## tetragonal KU₂O₆ (P4mm, #99)
r2SCAN+U results
formation energy: -3.2 eV/atom

## orthorhombic HfAl₄GeSb (Pmm2, #25)
DFT-r2SCAN results
formation energy: -0.2 eV/atom

## GeRu2O5 (P-1), no spin
DFT-r2SCAN results
formation energy: -1.2 eV/atom

## monoclinic Bi₂CuCoO₆ (P2₁/m, #11)
r2SCAN+U+rVV10 results
formation energy: -1.1 eV/atom

## orthorhombic TbTiVN₄ (Pnma, #62)
DFT-r2SCAN results
formation energy: -1.3 eV/atom

## rhombohedral Na₈MgIn₆TiS₁₆ (R3̄m, #166)
DFT-HSE06 results
formation energy: -1.1 eV/atom

## monoclinic CuCoAuSe₃ (P2₁/c, #14)
r2SCAN+rVV10 results
formation energy: -0.2 eV/atom

## Mg2CoSe3 (P4/nmm)
r2SCAN+rVV10 results
formation energy: -1.0 eV/atom

## monoclinic Cu₃Cr₂F₁₇ (C2/m, #12)
r2SCAN+U+rVV10 results
formation energy: -2.1 eV/atom

## orthorhombic Pd₅As₃ (Amm2, #38)
r2SCAN+rVV10 results
formation energy: -0.4 eV/atom

## InAlBi2 (P-4m2)
r2SCAN+rVV10 results
formation energy: 0.0 eV/atom

## tetragonal Th₂MnFeCo₂Si₄ (P4̄m2, #115)
DFT-r2SCAN results
formation energy: -0.7 eV/atom

## tetragonal Zr₅GaBi (I4/mmm, #139)
DFT-r2SCAN results
formation energy: -0.4 eV/atom

## CsBa2Be2(BC4O12)(CO3)2 (I-42d)
DFT-HSE06 results
formation energy: -2.0 eV/atom

## monoclinic CaSi₂Sb (P2₁, #4)
DFT-r2SCAN results
formation energy: -0.5 eV/atom

## tetragonal Mn₂PdAu (I4/mmm, #139)
DFT-r2SCAN results
formation energy: -0.4 eV/atom

## tetragonal Mn₅GeB₂ (I4/mcm, #140)
DFT-r2SCAN results
formation energy: -0.3 eV/atom

## orthorhombic YIn₄N₅ (Pnma, #62)
DFT-r2SCAN results
formation energy: -0.3 eV/atom

## monoclinic Cs₂AgCu₂BeF₁₀ (Cm, #8)
r2SCAN+U results
formation energy: -2.4 eV/atom

## monoclinic HfMoO₅ (P2₁/c, #14)
r2SCAN+rVV10 results
formation energy: -2.8 eV/atom

## tetragonal Ba₂Sm₂Mn₂Fe₂O₁₁ (P4̄2m, #111)
DFT-r2SCAN results
formation energy: -2.7 eV/atom

## hexagonal Mg₂Zn₂SiN₄ (P6₃cm, #185)
DFT-r2SCAN results
formation energy: -0.7 eV/atom

## orthorhombic LaRh (Cmcm, #63)
DFT-r2SCAN results
formation energy: -0.8 eV/atom
experimental value: formation enthalpy -113 kJ/mol (298 K, high temperature calorimetry)

## tetragonal Ti₂AuGa (I4̄m2, #119)
DFT-r2SCAN results
formation energy: -0.4 eV/atom

## Bi3GaSe6 (P21/m)
r2SCAN+rVV10 results
formation energy: -0.5 eV/atom

## monoclinic Ag₂ScAlO₄ (P2/m, #10)
DFT-r2SCAN results
formation energy: -2.3 eV/atom

## triclinic Hf₂TiO₅ (P1, #1)
r2SCAN+U results
formation energy: -3.5 eV/atom

## monoclinic Ba₂LaAg₂ (P2₁/m, #11)
DFT-r2SCAN results
formation energy: -0.2 eV/atom

## monoclinic WRh₃As₅ (P2₁/m, #11)
r2SCAN+rVV10 results
formation energy: -0.4 eV/atom

## MgFeSiO4 (Pnma)
r2SCAN+U results
formation energy: -2.7 eV/atom

## tetragonal CoPd₄Zn₃ (I4/mmm, #139)
DFT-r2SCAN results
formation energy: -0.4 eV/atom

## RhSbTe2S (Pnma)
vdW-DF3-opt2 results
formation energy: -0.3 eV/atom